[SCAN] Nb2WMo [Pmm2], Pb substituting for Nb (site 2 of 4), 25% Pb: density of states within about 0.4 eV of the Fermi level = 0.590 states/eV per atom
[DFT (PBEsol)] Cu₂Al₃ [#164], (0001) slab, film 5.0 angstroms in thickness: work function = 4.38 eV
[PET-MAD-S 1.6 (machine-learned potential)] anti-NiAs-type niobium(III) nitride, (112̄0) slab, film 7.5 angstroms in thickness: surface energy = 2.67 J/m2
[DFT (r2SCAN)] β-HGaO2 [Pmn21]: calculated widest gap near the Fermi level = 4.055 eV, calculated gap between filled and empty levels = 4.055 eV; vs observed: HGaO2 (α, Pnma): optical gap 5.27 eV (direct allowed transition, sol-gel dip-coated film on quartz, UV-VIS absorption)